DFT results

r2SCAN meta-GGA run on Hg2Pt2Ga [C2/c, #15] finished: formation energy = -0.23 eV per atom